Computed values

[optB88-vdW] monoclinic Au3Ag4In5 [Cm], -2.25% biaxial strain in the (010) plane, other dimensions held: density of electronic states g(E) within roughly 0.4 eV on either side of the Fermi level = 0.296 states/eV per atom, mean in-plane stress σ_∥ (positive = tensile) = -4.229 GPa
[DFT (PBEsol)] ScRu2 [P63/mmc]: density of electronic states g(E) within roughly 0.4 eV on either side of the Fermi level = 1.024 states/eV per atom
[DFT (PBEsol)] orthorhombic Pd8Ge3Si [Pmm2], on the lattice of Ni8Ge3Si: density of electronic states g(E) within roughly 0.4 eV on either side of the Fermi level = 0.322 states/eV per atom
[WC] monoclinic RuCo2NiSi8 [Cm]: density of electronic states g(E) within roughly 0.4 eV on either side of the Fermi level = 0.364 states/eV per atom
[DFT-LDA] tetragonal Sr2HfRuO6 [P4/mbm], +2% biaxial strain in the (001) plane: density of electronic states g(E) within roughly 0.4 eV on either side of the Fermi level = 0.410 states/eV per atom, strain energy per atom = 10.70 meV atom⁻¹, mean in-plane stress σ_∥ (positive = tensile) = 6.931 GPa
[LAK] hexagonal TaTi2C2Si [P-6m2], +1.6% uniaxial strain along [11-20], other dimensions held: density of electronic states g(E) within roughly 0.4 eV on either side of the Fermi level = 0.349 states/eV per atom
[DFT (r2SCAN)] orthorhombic MnNi [Amm2], +1% uniaxial strain along [010] (remark: doubtful: the average over energy may be far from the value at the Fermi level itself, and can even change the other way): density of electronic states g(E) within roughly 0.4 eV on either side of the Fermi level = 0.846 states/eV per atom
[DFT-LDA] monoclinic Hf5SnN6 [C2/m]: density of electronic states g(E) within roughly 0.4 eV on either side of the Fermi level = 0.273 states/eV per atom
[PBE+D3(BJ)] trigonal Nb2W2SSe7 [P3m1], at 8 GPa: density of electronic states g(E) within roughly 0.4 eV on either side of the Fermi level = 0.387 states/eV per atom
[DFT (PBE)] Fe3Co4Mn5 [Pmmm] (remark: doubtful): density of electronic states g(E) within roughly 0.4 eV on either side of the Fermi level = 1.172 states/eV per atom, spin polarization near E_F = 9.89 %, max. atomic spin moment m_s = 2.290 μB
[DFT (PBE)] rhombohedral Cr3GeN [R-3m], on the lattice of Cr3SnN: density of electronic states g(E) within roughly 0.4 eV on either side of the Fermi level = 0.979 states/eV per atom, max. atomic spin moment m_s = 1.666 μB
[DFT (PBEsol)] hexagonal ZrN [P-6m2]: density of electronic states g(E) within roughly 0.4 eV on either side of the Fermi level = 0.596 states/eV per atom, energy relative to the NiAs-type phase = 29.02 meV atom⁻¹
[DFT (PBE)] Co2TiRuSi8 [Pmm2]: density of electronic states g(E) within roughly 0.4 eV on either side of the Fermi level = 0.306 states/eV per atom
[WC] Lu4PdCd [F-43m], on the lattice of Lu4NiCd: density of electronic states g(E) within roughly 0.4 eV on either side of the Fermi level = 0.830 states/eV per atom
[DFT (PBEsol)] TaNbN2 [P3m1], +2% uniaxial strain along [11-20], other dimensions held: density of electronic states g(E) within roughly 0.4 eV on either side of the Fermi level = 0.201 states/eV per atom, strain energy per atom = 8.167 meV atom⁻¹, applied uniaxial stress (σ > 0 for tension) = 12.28 GPa
[WC] hexagonal Ni7Si4 [P-6m2]: density of electronic states g(E) within roughly 0.4 eV on either side of the Fermi level = 0.479 states/eV per atom
[MS2] monoclinic Ge11C [Cm]: density of electronic states g(E) within roughly 0.4 eV on either side of the Fermi level = 0.095 states/eV per atom
[DFT-LDA] hexagonal Na5LiSe6 [P-62m]: density of electronic states g(E) within roughly 0.4 eV on either side of the Fermi level = 0.369 states/eV per atom
[DFT (PBE)] monoclinic Ti3V3C2N4 [C2/m]: density of electronic states g(E) within roughly 0.4 eV on either side of the Fermi level = 0.518 states/eV per atom
[DFT (PBEsol)] monoclinic RuCo3NiSi10 [Cm], +2% uniaxial strain along [010]: density of electronic states g(E) within roughly 0.4 eV on either side of the Fermi level = 0.362 states/eV per atom, strain energy per atom = 2.693 meV atom⁻¹, applied uniaxial stress (σ > 0 for tension) = 3.410 GPa
[DFT (r2SCAN)] trigonal YTiZr2 [P3m1]: density of electronic states g(E) within roughly 0.4 eV on either side of the Fermi level = 1.159 states/eV per atom
[DFT (r2SCAN)] LuMn4Al8 [I4/mmm], at 4 GPa: density of electronic states g(E) within roughly 0.4 eV on either side of the Fermi level = 0.527 states/eV per atom
[DFT (PBE)] tetragonal Y5Pd2Bi [I4/mcm] (remark: doubtful: the average over energy may be far from the value at the Fermi level itself, and can even change the other way): density of electronic states g(E) within roughly 0.4 eV on either side of the Fermi level = 0.989 states/eV per atom
[rev-vdW-DF2] monoclinic WMo3S8 [Pm]: density of electronic states g(E) within roughly 0.4 eV on either side of the Fermi level = 0.321 states/eV per atom
[optB88-vdW] orthorhombic MoAsI [Pnma], +1% biaxial strain in the (001) plane: density of electronic states g(E) within roughly 0.4 eV on either side of the Fermi level = 0.611 states/eV per atom
[DFT (PBE)] orthorhombic ZrRuCo5Ge6 [Cmm2], +3% biaxial strain in the (010) plane, other dimensions held: density of electronic states g(E) within roughly 0.4 eV on either side of the Fermi level = 0.858 states/eV per atom
[LDA (VWN)] B2 MnPd, -1% uniaxial strain along [001] (remark: doubtful): density of electronic states g(E) within roughly 0.4 eV on either side of the Fermi level = 0.625 states/eV per atom
[TPSS] hexagonal Ti3MoS8 [P-6m2], on the lattice of W3MoS8: density of electronic states g(E) within roughly 0.4 eV on either side of the Fermi level = 0.266 states/eV per atom
[DFT (PBEsol)] tetragonal HfZr2NbO8 [P-4m2], at 12 GPa (remark: doubtful): density of electronic states g(E) within roughly 0.4 eV on either side of the Fermi level = 0.250 states/eV per atom
[DFT (PBE)] orthorhombic MnFeCo [Fmm2]: density of electronic states g(E) within roughly 0.4 eV on either side of the Fermi level = 1.356 states/eV per atom, max. atomic spin moment m_s = 1.991 μB
[DFT (PBEsol)] tetragonal Ag9InSnSb [P4mm], +2.4% uniaxial strain along [110], other dimensions held: density of electronic states g(E) within roughly 0.4 eV on either side of the Fermi level = 0.316 states/eV per atom
[PBE+rVV10L] trigonal TiMo3Se4Te4 [P3m1], -2% biaxial strain in the (0001) plane: density of electronic states g(E) within roughly 0.4 eV on either side of the Fermi level = 0.342 states/eV per atom